Calculated properties

An O atom (bonded to 3 Zn; to 4 Zn without the defect; 2.07 Å from the defect) at interstitial H (charge -1; as a hydroxyl; nearest metals Zn at 2.4 Å, Zn at 2.4 Å, Zn at 2.5 Å, Zn at 2.6 Å and Zn at 2.6 Å) in a-InZnO (In:Zn = 1:5) was studied in LAK on r2SCAN geometries (remark: such values missed their lab check; a learned potential made the glass; it may ionize in a larger cell; metals trap two of the electrons, and in HSE06 such forms are almost never as stable as charge +1; includes a lasting rearrangement of the glass), where its ¹⁷O QCC (C_Q) equals 3.04 MHz. Within DD-r2SCAN, the (Si_La–Si_La) defect complex in hexagonal La2O3 [P-3m1] (in its lowest form at each charge) (remark: not checked against measurements) is found to have a minimum principal component of the elastic dipole tensor for q = 0 (positive = expansive) of -18.1 eV, an intermediate eigenvalue of the elastic dipole tensor in charge state 0 (positive for lattice expansion) of -14.5 eV and a highest principal component of the elastic dipole tensor, P_max (charge state 0, positive for expansion of the host) of 0.6 eV. Interstitial Cr (Cr_i) diffusion in Nb [Im-3m] was studied in RPBE on r2SCAN geometries (remark: not checked against measurements; activation energies built on it missed their lab check), where its migration barrier in all three dimensions equals 0.12 eV. Within r2SCAN molecular dynamics, a recoiling In atom in InP [F-43m] (bonded to 4 P, 144-atom cell at 0 K, kicked along [0.27 -0.77 1], 48° from pointing at a bonded neighbour, on a line that passes 1.0 Å from the In atom 4.0 Å ahead) is found to have a peak kinetic energy of any non-PKA atom (6.91 eV recoil) of 0.8 eV, a peak kinetic energy of any non-PKA atom (8.29 eV recoil) of 1.1 eV, a peak kinetic energy of any non-PKA atom (9.95 eV recoil) of 1.4 eV, a peak kinetic energy of any non-PKA atom (11.9 eV recoil) of 1.8 eV, a peak kinetic energy of any non-PKA atom (14.3 eV recoil) of 2.2 eV and a peak kinetic energy of any non-PKA atom (15.7 eV recoil) of 2.5 eV. Within r2SCAN meta-GGA, an O atom (bonded to 1 In and 3 Zn; 3.33 Å from the defect) at an O vacancy (charge +2; the missing O was bonded to 2 In and 2 Zn; nearest metals Zn at 2.2 Å, In at 2.5 Å, Zn at 2.6 Å, In at 2.6 Å and Zn at 3.3 Å) in a-InZnO (In:Zn = 1:2) (remark: not checked against measurements; a learned potential made the glass; without the cell's charged background, about 0.2 eV higher per unit of positive charge; with the core hole its sign may differ) is found to have an initial-state oxygen 1s core-electron binding energy minus its mean value in the film without defects of 0.55 eV and an O 1s binding energy shift in the initial-state approximation, relative to the same atom without the defect of 0.35 eV. the aqueous [WOF3(OH)(H2O)]⁻/[WF3(OH)3]²⁻ couple was studied in PBE0-D3(BJ)/SMD//B3LYP-D4 with no outer waters and a literature proton hydration energy (remark: the same calculation in ωB97M-V/SMD missed its lab check; the method's mean absolute error on like measurements is 0.38 V), where its standard-state reduction potential referenced to SHE equals -1.63 V. Within RPBE//r2SCAN+rVV10, the removal of one surface atom as AlBr3(g) on hydroxylated α-Al2O3(0001), with 15.3 bridging OH per nm², after replacing 10.2 OH per nm² by Br (1.37 nm² cell) (remark: not checked against measurements; a rebuilt layer, which a real surface needn't reach; an upper bound) is found to have a removal energy at the easiest site found, with any ligands taken from the surface of -0.08 eV. Within r2SCAN+rVV10, one N2 molecule in amorphous-phase GeSe2 (at one cell's bottleneck, centred 2.02 Å from the nearest atom of the undisturbed glass, closest contact N to Se 3.01 Å) (remark: a learned potential made the glass) is found to have a jump distance of 6.2 Å, a max. net displacement of a matrix atom in the diffusion jump of 0.9 Å, a diffusion barrier of that individual hop from its less stable site, with coarser settings of 0.10 eV and an activation energy for that single hop out of the deeper well (coarser computational settings) of 0.82 eV.